{"formula": "Cu9Ga2La3", "sg": "Immm, no. 71", "xc": "r2SCAN", "plasma frequency [eV]": 3.44, "rms Fermi velocity [×10⁵ m/s]": 3.94, "resistivity times mean free path [×10⁻¹⁶ Ω m²]": 18.1, "lowest plasma frequency [eV]": 3.04, "highest plasma frequency [eV]": 3.89, "resistivity times mean free path along best axis [×10⁻¹⁶ Ω m²]": 14.3}